{"compound": "orthorhombic Sr₅As₂OSe", "space_group": "Cmc2₁, No. 36", "method": "r2SCAN+rVV10", "m_e* (DOS) [m_e]": 0.30, "conduction-band effective DOS at 300 K [cm^-3]": 4.2e+18, "ΔE to next CB [eV]": 0.16, "hole effective mass [m_e]": 0.46, "density of states effective mass of holes [m_e]": 0.96, "effective valence band density of states (300 K) [cm^-3]": 2.4e+19}
{"compound": "hexagonal V₂Ti₃P₃", "space_group": "P6₃/mcm, No. 193", "method": "r2SCAN meta-GGA", "abs. cross section per particle volume (small sphere in water, 400–700 nm) [μm²/μm³]": 16, "abs. cross section per particle volume (small sphere in water, 700–1350 nm) [μm²/μm³]": 4.8}
{"compound": "orthorhombic GaZn₂Cu₃", "space_group": "Cmmm, No. 65", "method": "r2SCAN meta-GGA", "formation energy from the elements [eV atom⁻¹]": -0.10}
{"compound": "Cs2RbTl2Br7", "space_group": "I4/mmm", "method": "r2SCAN+rVV10", "Fermi-level density of states g(E_F) in the presence of SOC [per eV per atom]": 0.19}
{"compound": "orthorhombic InAuPt₂Mg₂La₃", "space_group": "Amm2, No. 38", "method": "r2SCAN meta-GGA", "plasma frequency [eV]": 3.11, "RMS Fermi velocity [×10⁵ m/s]": 3.57, "ρ·λ [×10⁻¹⁶ Ω m²]": 19.9, "minimum plasma frequency [eV]": 2.24, "maximum Drude plasma frequency [eV]": 4.19, "resistivity scaling figure of merit ρλ for the best axis [×10⁻¹⁶ Ω m²]": 11.5}
{"compound": "AuGe12Si16P3", "space_group": "P1", "method": "r2SCAN meta-GGA", "bandgap pressure coefficient α_P [meV/GPa]": 6.6, "calculated bandgap volume deformation potential α_V [eV]": -0.56, "calculated slope of the minimum direct gap vs. ln(V/V_0) [eV]": -2.40, "bulk modulus [GPa]": 85.3}
{"compound": "orthorhombic Zn₅Cu₂Sr", "space_group": "Immm, No. 71", "method": "r2SCAN meta-GGA", "average volume per atom [Å^3/atom]": 17.3}
{"compound": "trigonal VCr₄Te₈", "space_group": "P3̄m1, No. 164", "method": "r2SCAN+rVV10", "Te 5p orbital occupancy per atom": 4.4, "occupied Te 5p band center relative to the Fermi level [eV]": -2.77}
{"compound": "monoclinic LiAcO₄Te", "space_group": "P2₁/m, No. 11", "method": "r2SCAN meta-GGA", "mean Bader charge on lithium atoms [e]": 0.90, "mean Bader charge on actinium atoms [e]": 2.30, "mean Bader charge on tellurium atoms [e]": 2.29, "mean Bader charge on oxygen atoms [e]": -1.37}
{"compound": "hexagonal Sc₄InC₂Bi", "space_group": "P6̄m2, No. 187", "method": "r2SCAN meta-GGA", "remark": "metallic, and in good metals electrons carry most of the heat", "Pugh's ratio B/G": 1.61, "speed of sound (longitudinal) [km s⁻¹]": 5.41, "shear sound velocity [km s⁻¹]": 3.16, "mean sound speed [km s⁻¹]": 3.50, "Θ_D [K]": 393, "minimum lattice thermal conductivity [W/m·K]": 0.93}
{"compound": "Rb2Ag2PaSe4", "space_group": "C2/m", "method": "r2SCAN+rVV10 shifted to the HSE06 gap", "refractive index extrapolated to infinite wavelength": 2.31, "high-frequency relative permittivity": 5.35, "RI at 589 nm": 2.45, "static electronic birefringence": 0.149, "589 nm birefringence": 0.206, "E_onset (direct absorption, α = 1/μm) [eV]": 2.95}
{"compound": "tetragonal Y₂OS", "space_group": "P4/nmm, No. 129", "method": "r2SCAN meta-GGA", "real dielectric function ε_1(633 nm)": -2.6, "ε″(633 nm)": 6.3}
{"compound": "rhombohedral ULaBa₂O₆", "space_group": "R3̄, No. 148", "method": "r2SCAN+U shifted to the HSE06 gap", "refractive index extrapolated to infinite wavelength": 1.98, "high-frequency relative permittivity": 3.94, "RI at 589 nm": 2.02, "static electronic birefringence": 0.030, "589 nm birefringence": 0.032, "Abbe's number": 37}
{"compound": "tetragonal IrRhZrY", "space_group": "P4mm, No. 99", "method": "r2SCAN meta-GGA", "CIELAB lightness L*": 73, "colour parameter a*": 2, "CIE b*": 7, "C*": 7}
{"compound": "tetragonal BiPt₂Zr₂", "space_group": "P4/mbm, No. 127", "method": "r2SCAN meta-GGA", "abs. cross section per particle volume (small sphere in water, 400–700 nm) [μm²/μm³]": 14, "abs. cross section per particle volume (small sphere in water, 700–1350 nm) [μm²/μm³]": 3.7}
{"compound": "monoclinic RbSb₂", "space_group": "C2/m, No. 12", "method": "r2SCAN+rVV10 shifted to the HSE06 gap", "refractive index extrapolated to infinite wavelength": 2.97, "high-frequency relative permittivity": 8.79, "RI at 589 nm": 3.85, "static electronic birefringence": 0.649, "589 nm birefringence": 1.454, "E_onset (direct absorption, α = 1/μm) [eV]": 1.60}
{"compound": "rhombohedral In₂Au₄CaSr", "space_group": "R3̄m, No. 166", "method": "r2SCAN meta-GGA", "4d-projected local density of states at the Fermi level per eV per strontium atom": 0.38, "3d-projected local density of states at the Fermi level per eV per calcium atom": 0.28, "5d-projected local density of states at the Fermi level per eV per gold atom": 0.069, "5s-projected local density of states at the Fermi level per eV per indium atom": 0.080, "5p-projected local density of states at the Fermi level per eV per indium atom": 0.68}
{"compound": "SrRh2InSi", "space_group": "P4/nmm", "method": "r2SCAN meta-GGA", "Bader volume averaged over Sr sites [Å³]": 17.3, "Bader volume averaged over Rh sites [Å³]": 22.5, "Bader volume averaged over In sites [Å³]": 20.4, "Bader volume averaged over Si sites [Å³]": 14.4}
{"compound": "tetragonal AlFe₄", "space_group": "I4/m, No. 87", "method": "r2SCAN meta-GGA", "average volume per atom [Å^3/atom]": 12.2}
{"compound": "cubic AlLiK₂Cl₆", "space_group": "Fm3̄m, No. 225", "method": "r2SCAN meta-GGA", "valence-band separation E_v1 − E_v2 [eV]": 0.00}
{"compound": "Sr2ZrPt4Sn3", "space_group": "P-4m2", "method": "r2SCAN meta-GGA", "CIELAB lightness L*": 75, "colour parameter a*": -3, "CIE b*": 4, "C*": 5}
{"compound": "Pd4AgGa", "space_group": "Cmmm", "method": "r2SCAN meta-GGA", "elastic tensor component C11 [GPa]": 210, "elastic tensor component C12 [GPa]": 153, "elastic tensor component C13 [GPa]": 118, "elastic tensor component C22 [GPa]": 187, "elastic tensor component C23 [GPa]": 159, "elastic tensor component C33 [GPa]": 208}
{"compound": "orthorhombic CrNiK₂Se₄", "space_group": "Fddd, No. 70", "method": "r2SCAN+rVV10", "absolute value of the nuclear quadrupole coupling constant of nickel [MHz]": 5.93, "highest NQR transition frequency for Ni [MHz]": 2.98, "electric field gradient V_zz at Cr [×10²¹ V/m²]": 0.36, "asymmetry parameter of the electric field gradient at Cr": 0.18, "absolute value of the nuclear quadrupole coupling constant of chromium [MHz]": 1.32, "highest NQR transition frequency for Cr [MHz]": 0.665}
{"compound": "Ca2NiZn4Ga3", "space_group": "P-4m2", "method": "r2SCAN meta-GGA", "Ga 4p orbital occupancy per atom": 3.4, "occupied Ga 4p band center relative to the Fermi level [eV]": -2.56}